{"compound": "clean GaAs(001)-β2(2×4)", "system": "reaction Zn(CH3)2(g) → ZnCH3* + CH3* (dissociative adsorption; ZnCH3 goes to the As atom and CH3 to the Ga atom) at a threefold atom at the trench's edge and the dimer atom that it bears (bare Ga and bare As), 2.55 nm² cell", "method": "r2SCAN+rVV10", "length of the new Zn-As bond in the product [Å]": 2.33, "length of the new C-Ga bond in the product [Å]": 1.96}